{"formula": "elementary step N2H4* → NH2NH* + H* on Rh(211) precovered with 1.7 cyclopentadienyl groups per nm²", "case": "surface cell area 1.78 nm²", "xc": "harmonic transition-state theory on r2SCAN+rVV10//rev-vdW-DF2", "remark": "the same calculation in rev-vdW-DF2 missed its lab check on clean surfaces' barriers; the search may have missed a lower arrangement of the layer; the slab's lower magnetic state isn't used", "log10 of the forward rate constant in s⁻¹ (200 °C)": 8.0, "log10 of the forward rate constant in s⁻¹ (300 °C)": 8.9, "log10 of the forward rate constant in s⁻¹ (400 °C)": 9.5, "log10 of the backward rate constant in s⁻¹ (300 °C, per site at unit coverages)": 2.6}
{"formula": "bond-breaking step HCOOH* → CHOH* + oxygen adatom on ruthenium (0001) with a preadsorbed PF3 density of 2.9 nm⁻²", "case": "surface cell area 1.02 nm²", "xc": "harmonic transition-state theory on RPBE//rev-vdW-DF2", "log10 of the forward rate constant in s⁻¹ (200 °C)": 0.7, "log10 of the forward rate constant in s⁻¹ (300 °C)": 2.7, "log10 of the forward rate constant in s⁻¹ (400 °C)": 4.1}